Simulation summary

[HSE06] AlN, S incorporated on the N sublattice paired with a missing N atom, lowest-energy configuration for each charge state (remark: not checked against measurements): lowest eigenvalue of the elastic dipole tensor in charge state 0 (positive for lattice expansion) = 12.2 eV, intermediate eigenvalue of the elastic dipole tensor in charge state 0 (positive for lattice expansion) = 13.3 eV, maximum eigenvalue of the elastic dipole tensor Pij for q = 0 (positive = expansive) = 26.5 eV
[HSEsol] cassiterite (SnO2), In incorporated on the Sn sublattice paired with In incorporated on the Sn sublattice, lowest-energy configuration for each charge state (remark: the supercell may bias an open shell's anisotropy; not checked against measurements): lowest eigenvalue of the elastic dipole tensor in charge state 0 (positive for lattice expansion) = 3.2 eV, intermediate eigenvalue of the elastic dipole tensor in charge state 0 (positive for lattice expansion) = 16.2 eV, maximum eigenvalue of the elastic dipole tensor Pij for q = 0 (positive = expansive) = 22.8 eV
[r2SCAN] HfZrO4 in Pc, La on Hf's site next to Ti on Hf's site, an ordered alloy, in its lowest form at each charge (remark: not checked against measurements): P_min (q = -1, EF at VBM), lowest principal value of the elastic dipole tensor Pij (P > 0 for expansion) = 11.4 eV, median eigenvalue of Pij for q = -1 and EF = Ev (positive = lattice expansion) = 13.6 eV, highest elastic dipole principal value for the defect with charge -1, Fermi level at the top of the valence band (expansion positive) = 22.3 eV
[HSE06] 4H-SiC in No. 186, Ga incorporated on the Si sublattice paired with F in an interstitial position, lowest-energy configuration for each charge state (remark: not checked against measurements): lowest eigenvalue of the elastic dipole tensor in charge state 0 (positive for lattice expansion) = 11.7 eV, intermediate eigenvalue of the elastic dipole tensor in charge state 0 (positive for lattice expansion) = 14.5 eV, maximum eigenvalue of the elastic dipole tensor Pij for q = 0 (positive = expansive) = 35.3 eV
[DD-r2SCAN] Si2N2O in No. 36, Bi incorporated on the Si sublattice, lowest-energy configuration for each charge state (remark: a doubtful state; not checked against measurements): P_min (q = -1, EF at VBM), lowest principal value of the elastic dipole tensor Pij (P > 0 for expansion) = 4.3 eV, median eigenvalue of Pij for q = -1 and EF = Ev (positive = lattice expansion) = 17.3 eV, highest elastic dipole principal value for the defect with charge -1, Fermi level at the top of the valence band (expansion positive) = 32.2 eV
[DD-r2SCAN] rhombohedral AlLaO3, Hf incorporated on the Al sublattice paired with Sr incorporated on the La sublattice, lowest-energy configuration for each charge state (remark: rough, as the host's stress is far from linear; the supercell may bias an open shell's anisotropy; not checked against measurements): P_min (q = +2, EF at VBM), lowest principal value of the elastic dipole tensor Pij (P > 0 for expansion) = 17.6 eV, median eigenvalue of Pij for q = +2 and EF = Ev (positive = lattice expansion) = 23.6 eV, highest elastic dipole principal value for the defect with charge +2, Fermi level at the top of the valence band (expansion positive) = 28.9 eV
[DD-r2SCAN] diamond (C), As substitutional paired with a C self-interstitial, lowest-energy configuration for each charge state: P_min (q = -1, EF at VBM), lowest principal value of the elastic dipole tensor Pij (P > 0 for expansion) = 35.6 eV, median eigenvalue of Pij for q = -1 and EF = Ev (positive = lattice expansion) = 46.2 eV, highest elastic dipole principal value for the defect with charge -1, Fermi level at the top of the valence band (expansion positive) = 104.0 eV
[HSE06] c-BN, C incorporated on the B sublattice paired with Si incorporated on the B sublattice, lowest-energy configuration for each charge state (remark: not checked against measurements): lowest eigenvalue of the elastic dipole tensor in charge state 0 (positive for lattice expansion) = 7.4 eV, intermediate eigenvalue of the elastic dipole tensor in charge state 0 (positive for lattice expansion) = 16.3 eV, maximum eigenvalue of the elastic dipole tensor Pij for q = 0 (positive = expansive) = 37.3 eV
[DD-r2SCAN] α-Al2O3, vanadium incorporated on the Al sublattice, lowest-energy configuration for each charge state (remark: the supercell may bias an open shell's anisotropy; not checked against measurements): lowest eigenvalue of the elastic dipole tensor in charge state 0 (positive for lattice expansion) = 7.1 eV, intermediate eigenvalue of the elastic dipole tensor in charge state 0 (positive for lattice expansion) = 8.3 eV, maximum eigenvalue of the elastic dipole tensor Pij for q = 0 (positive = expansive) = 8.3 eV
[DD-r2SCAN] ferroelectric orthorhombic HfO2, Ti incorporated on the Hf sublattice paired with H in an interstitial position, lowest-energy configuration for each charge state (remark: the supercell may bias an open shell's anisotropy; not checked against measurements): P_min (q = -2, EF at VBM), lowest principal value of the elastic dipole tensor Pij (P > 0 for expansion) = -2.5 eV, median eigenvalue of Pij for q = -2 and EF = Ev (positive = lattice expansion) = 7.0 eV, highest elastic dipole principal value for the defect with charge -2, Fermi level at the top of the valence band (expansion positive) = 10.4 eV
[DD-r2SCAN] bixbyite In2O3 in Ia-3, N on O's site next to Zn on In's site, in its lowest form at each charge (remark: the supercell may bias an open shell's anisotropy; not checked against measurements): P_min (q = +2, EF at VBM), lowest principal value of the elastic dipole tensor Pij (P > 0 for expansion) = 1.1 eV, median eigenvalue of Pij for q = +2 and EF = Ev (positive = lattice expansion) = 5.9 eV, highest elastic dipole principal value for the defect with charge +2, Fermi level at the top of the valence band (expansion positive) = 8.8 eV
[r2SCAN] Si, Se substitutional paired with O in an interstitial position, lowest-energy configuration for each charge state: P_min (q = +2, EF at VBM), lowest principal value of the elastic dipole tensor Pij (P > 0 for expansion) = 5.2 eV, median eigenvalue of Pij for q = +2 and EF = Ev (positive = lattice expansion) = 6.0 eV, highest elastic dipole principal value for the defect with charge +2, Fermi level at the top of the valence band (expansion positive) = 19.9 eV
[DD-r2SCAN] Cu2O in Pn-3m, Zn on Cu's site next to a vacancy of O, in its lowest form at each charge (remark: not checked against measurements): P_min (q = -1, EF at VBM), lowest principal value of the elastic dipole tensor Pij (P > 0 for expansion) = -11.9 eV, median eigenvalue of Pij for q = -1 and EF = Ev (positive = lattice expansion) = -10.9 eV, highest elastic dipole principal value for the defect with charge -1, Fermi level at the top of the valence band (expansion positive) = -9.5 eV
[DD-r2SCAN] GaAs, Si incorporated on the Ga sublattice paired with a missing Ga atom, lowest-energy configuration for each charge state (remark: the spin is unsure): lowest eigenvalue of the elastic dipole tensor in charge state 0 (positive for lattice expansion) = -9.5 eV, intermediate eigenvalue of the elastic dipole tensor in charge state 0 (positive for lattice expansion) = -9.4 eV, maximum eigenvalue of the elastic dipole tensor Pij for q = 0 (positive = expansive) = -2.8 eV
[RPBE] Au in Fm-3m, Mg on Au's site next to a vacancy of Au, in the lowest form on its migration path (remark: a rival form or path lies close; the same calculation in PBEsol missed its lab check): algebraically smallest eigenvalue of Pij, the elastic dipole tensor (positive if the crystal expands) = -6.3 eV, median of the three elastic dipole tensor eigenvalues (positive when the crystal tends to expand) = -6.2 eV, elastic dipole tensor, max. principal value (> 0 for expansion) = -6.2 eV
[DD-r2SCAN] Ge, Ag substitutional, lowest-energy configuration for each charge state (remark: the spin is unsure): P_min (q = -1, EF at VBM), lowest principal value of the elastic dipole tensor Pij (P > 0 for expansion) = -5.1 eV, median eigenvalue of Pij for q = -1 and EF = Ev (positive = lattice expansion) = 6.3 eV, highest elastic dipole principal value for the defect with charge -1, Fermi level at the top of the valence band (expansion positive) = 6.3 eV
[r2SCAN] monoclinic Ga2O3, Fe incorporated on the Ga sublattice paired with Li incorporated on the Ga sublattice, lowest-energy configuration for each charge state (remark: the supercell may bias an open shell's anisotropy; not checked against measurements): P_min (q = -2, EF at VBM), lowest principal value of the elastic dipole tensor Pij (P > 0 for expansion) = 5.7 eV, median eigenvalue of Pij for q = -2 and EF = Ev (positive = lattice expansion) = 6.0 eV, highest elastic dipole principal value for the defect with charge -2, Fermi level at the top of the valence band (expansion positive) = 6.6 eV
[DD-r2SCAN] cubic Y2O3 in Ia-3, Ge on Y's site next to a vacancy of Y, in its lowest form at each charge (remark: not checked against measurements): P_min (q = -2, EF at VBM), lowest principal value of the elastic dipole tensor Pij (P > 0 for expansion) = -8.6 eV, median eigenvalue of Pij for q = -2 and EF = Ev (positive = lattice expansion) = 4.0 eV, highest elastic dipole principal value for the defect with charge -2, Fermi level at the top of the valence band (expansion positive) = 17.1 eV
[DD-r2SCAN] monoclinic ZrO2 in P21/c, Nb on Zr's site next to Sc on Zr's site, in its lowest form at each charge (remark: not checked against measurements): lowest eigenvalue of the elastic dipole tensor in charge state 0 (positive for lattice expansion) = -8.6 eV, intermediate eigenvalue of the elastic dipole tensor in charge state 0 (positive for lattice expansion) = -6.0 eV, maximum eigenvalue of the elastic dipole tensor Pij for q = 0 (positive = expansive) = -4.4 eV
[DD-r2SCAN] α-quartz SiO2 in No. 154, Ga incorporated on the Si sublattice paired with Ga incorporated on the Si sublattice, lowest-energy configuration for each charge state (remark: the supercell may bias an open shell's anisotropy; not checked against measurements): P_min (q = -1, EF at VBM), lowest principal value of the elastic dipole tensor Pij (P > 0 for expansion) = 1.5 eV, median eigenvalue of Pij for q = -1 and EF = Ev (positive = lattice expansion) = 3.2 eV, highest elastic dipole principal value for the defect with charge -1, Fermi level at the top of the valence band (expansion positive) = 8.0 eV
[r2SCAN] Nb in Im-3m, Cr on Nb's site next to a vacancy of Nb, in the lowest form on its migration path (remark: the same calculation in PBEsol missed its lab check): algebraically smallest eigenvalue of Pij, the elastic dipole tensor (positive if the crystal expands) = -13.8 eV, median of the three elastic dipole tensor eigenvalues (positive when the crystal tends to expand) = -13.8 eV, elastic dipole tensor, max. principal value (> 0 for expansion) = -11.7 eV
[HSEsol] MgO, Al incorporated on the Mg sublattice paired with a missing Mg atom, lowest-energy configuration for each charge state (remark: not checked against measurements): P_min (q = -1, EF at VBM), lowest principal value of the elastic dipole tensor Pij (P > 0 for expansion) = -4.1 eV, median eigenvalue of Pij for q = -1 and EF = Ev (positive = lattice expansion) = -1.8 eV, highest elastic dipole principal value for the defect with charge -1, Fermi level at the top of the valence band (expansion positive) = -1.5 eV
[DD-r2SCAN] beta-Si3N4, Mg incorporated on the Si sublattice paired with antisite Si on the N sublattice, lowest-energy configuration for each charge state (remark: not checked against measurements): P_min (q = +1, EF at VBM), lowest principal value of the elastic dipole tensor Pij (P > 0 for expansion) = -5.8 eV, median eigenvalue of Pij for q = +1 and EF = Ev (positive = lattice expansion) = 4.0 eV, highest elastic dipole principal value for the defect with charge +1, Fermi level at the top of the valence band (expansion positive) = 13.4 eV
[HSE06] zinc-blende CdTe in F-43m, Na on Cd's site next to a vacancy of Cd, in its lowest form at each charge (remark: not checked against measurements): P_min (q = -1, EF at VBM), lowest principal value of the elastic dipole tensor Pij (P > 0 for expansion) = -8.4 eV, median eigenvalue of Pij for q = -1 and EF = Ev (positive = lattice expansion) = -2.2 eV, highest elastic dipole principal value for the defect with charge -1, Fermi level at the top of the valence band (expansion positive) = -0.9 eV
[HSE06] hexagonal La2O3 in P-3m1, Zr on La's site next to interstitial O, in its lowest form at each charge (remark: the supercell may bias an open shell's anisotropy; not checked against measurements): P_min (q = +2, EF at VBM), lowest principal value of the elastic dipole tensor Pij (P > 0 for expansion) = -0.3 eV, median eigenvalue of Pij for q = +2 and EF = Ev (positive = lattice expansion) = 3.0 eV, highest elastic dipole principal value for the defect with charge +2, Fermi level at the top of the valence band (expansion positive) = 8.4 eV
[HSEsol] zircon (ZrSiO4), La incorporated on the Zr sublattice paired with P incorporated on the Si sublattice, lowest-energy configuration for each charge state (remark: not checked against measurements): lowest eigenvalue of the elastic dipole tensor in charge state 0 (positive for lattice expansion) = 18.5 eV, intermediate eigenvalue of the elastic dipole tensor in charge state 0 (positive for lattice expansion) = 22.9 eV, maximum eigenvalue of the elastic dipole tensor Pij for q = 0 (positive = expansive) = 23.2 eV
[DD-r2SCAN] GaN, B incorporated on the Ga sublattice paired with Mn incorporated on the Ga sublattice, lowest-energy configuration for each charge state (remark: not checked against measurements): lowest eigenvalue of the elastic dipole tensor in charge state 0 (positive for lattice expansion) = -19.8 eV, intermediate eigenvalue of the elastic dipole tensor in charge state 0 (positive for lattice expansion) = -14.6 eV, maximum eigenvalue of the elastic dipole tensor Pij for q = 0 (positive = expansive) = -11.1 eV
[DD-r2SCAN] AlAs, O incorporated on the As sublattice paired with a missing Al atom, lowest-energy configuration for each charge state (remark: not checked against measurements): P_min (q = -1, EF at VBM), lowest principal value of the elastic dipole tensor Pij (P > 0 for expansion) = -22.4 eV, median eigenvalue of Pij for q = -1 and EF = Ev (positive = lattice expansion) = -17.1 eV, highest elastic dipole principal value for the defect with charge -1, Fermi level at the top of the valence band (expansion positive) = -6.9 eV
[r2SCAN] CuAu-I ordered GaInAs2 in No. 115, Si incorporated on the In sublattice paired with a missing In atom, chemically ordered alloy, most stable configuration at every charge state (remark: not checked against measurements): P_min (q = -1, EF at VBM), lowest principal value of the elastic dipole tensor Pij (P > 0 for expansion) = -22.8 eV, median eigenvalue of Pij for q = -1 and EF = Ev (positive = lattice expansion) = -13.8 eV, highest elastic dipole principal value for the defect with charge -1, Fermi level at the top of the valence band (expansion positive) = -13.4 eV
[r2SCAN] ZnO, Se incorporated on the O sublattice, lowest-energy configuration for each charge state (remark: not checked against measurements): lowest eigenvalue of the elastic dipole tensor in charge state 0 (positive for lattice expansion) = 14.3 eV, intermediate eigenvalue of the elastic dipole tensor in charge state 0 (positive for lattice expansion) = 14.3 eV, maximum eigenvalue of the elastic dipole tensor Pij for q = 0 (positive = expansive) = 14.7 eV
[HSE06] GaP, Ag incorporated on the Ga sublattice, lowest-energy configuration for each charge state (remark: not checked against measurements): P_min (q = -1, EF at VBM), lowest principal value of the elastic dipole tensor Pij (P > 0 for expansion) = -2.4 eV, median eigenvalue of Pij for q = -1 and EF = Ev (positive = lattice expansion) = 4.8 eV, highest elastic dipole principal value for the defect with charge -1, Fermi level at the top of the valence band (expansion positive) = 4.8 eV
[HSE06] argutite (GeO2), Au incorporated on the Ge sublattice, lowest-energy configuration for each charge state (remark: the supercell may bias an open shell's anisotropy; not checked against measurements): lowest eigenvalue of the elastic dipole tensor in charge state 0 (positive for lattice expansion) = 9.6 eV, intermediate eigenvalue of the elastic dipole tensor in charge state 0 (positive for lattice expansion) = 15.5 eV, maximum eigenvalue of the elastic dipole tensor Pij for q = 0 (positive = expansive) = 20.0 eV